Calculated properties

crystal; case; theory; remark; H − H(separated reactants) at 298 K [kJ mol⁻¹]
the reactant complex of the gas-phase abstraction Rh(EtCp)(cod) + CH3 → Rh(cyclo[C(CH2CH2)CHCHCHCH])(cod) + CH4; "doublet; cod: 1,5-cyclooctadiene"; PW6B95-D3(BJ)//ωB97X-D3(BJ); not checked against measurements; -3.8
reactant complex of the gas-phase protolysis Mo((CH3)3CN)2(N(CH3)2)2 + HCOOH → Mo((CH3)3CN)2(N(CH3)2)(HCOO) + HN(CH3)2; spin singlet; PBE0-D3(BJ)//ωB97X-D3(BJ); not checked against measurements; -47.8
Si(OCH₃)₄···O pre-reaction complex for gas-phase abstraction leading to Si(OCH₂)(OCH₃)₃ + OH; in the S = 1 spin state; PW6B95-D3(BJ)//ωB97X-D3(BJ); not checked against measurements; -9.9
IrCl₃···N₂H₄ precursor complex on the gas-phase protolysis pathway to Ir(NH₂NH)Cl₂ + HCl; in the S = 1 spin state; PBE0-D3(BJ)//ωB97X-D3(BJ); "not checked against measurements; strong spin-orbit coupling is left out"; -182.4
product-side complex on the gas-phase ligand-exchange pathway from ZrHF₃ + SiH₄ to ZrH₂F₂ + SiH₃F; spin singlet; r²SCAN-D4//ωB97X-D3(BJ); not checked against measurements; 74.0
reactant complex of the gas-phase protolysis Ru(MeCp)2 + HCOOH → Ru(HCOO)(MeCp) + MeCpH; "singlet; MeCpH: 1-methylcyclopentadiene"; r²SCAN-D4//ωB97X-D3(BJ); not checked against measurements; -32.3
product-side complex on the gas-phase ligand-exchange pathway from WH₂Br₃ + AlH₃ to WH₃Br₂ + AlH₂Br; in the doublet electronic state; PBE0-D3(BJ)//ωB97X-D3(BJ); "not checked against measurements; strong spin-orbit coupling is left out"; -188.6
Ta(CH₃)₃Cl₂···PH₃ precursor complex on the gas-phase protolysis pathway to Ta(CH₃)₃(PH₂)Cl + HCl; spin singlet; ωB97M-V//ωB97X-D3(BJ); not checked against measurements; -5.1
reactant complex of the protolysis reaction Sn(N(CH₃)₂)4 + CH₃OH → Sn(N(CH₃)₂)3(CH₃O) + HN(CH₃)₂ in the gas phase; spin singlet; ωB97M-V//ωB97X-D3(BJ); not checked against measurements; -30.9
Ga(C₂H₅)(NH₂)₂···NH₃ precursor complex on the gas-phase protolysis pathway to Ga(NH₂)₃ + C₂H₆; spin singlet; PBE0-D3(BJ)//ωB97X-D3(BJ); not checked against measurements; -57.6
product complex of the gas-phase protolysis Pt(CH3)3Cp + CH3OH → Pt(CH3O)(CH3)3 + CpH; spin singlet; PW6B95-D3(BJ)//ωB97X-D3(BJ); not checked against measurements; 75.1
Ta(CH₃)₃Cl₂···H pre-reaction complex for gas-phase abstraction leading to Ta(CH₂)(CH₃)₂Cl₂ + H₂; in the doublet electronic state; PW6B95-D3(BJ)//ωB97X-D3(BJ); not checked against measurements; -1.2
entrance-channel complex of the gas-phase WH(O)F₃ + BH₃ → WH₂(O)F₂ + BH₂F exchange reaction; spin singlet; r²SCAN-D4//ωB97X-D3(BJ); not checked against measurements; -119.7
product-side complex on the gas-phase ligand-exchange pathway from PtH₂F₄ + BH₃ to PtH₃F₃ + BH₂F; spin singlet; PW6B95-D3(BJ)//ωB97X-D3(BJ); "not checked against measurements; strong spin-orbit coupling is left out"; -250.2
product-side complex on the gas-phase ligand-exchange pathway from WOCl₄ + Ga(CH₃)₃ to WO(CH₃)Cl₃ + Ga(CH₃)₂Cl; spin singlet; PW6B95-D3(BJ)//ωB97X-D3(BJ); not checked against measurements; -111.6
encounter complex of NiCl₂ and SiHCl preceding the gas-phase insertion that yields Ni(SiHCl₂)Cl; in the S = 1 spin state; ωB97M-V//ωB97X-D3(BJ); not checked against measurements; -108.9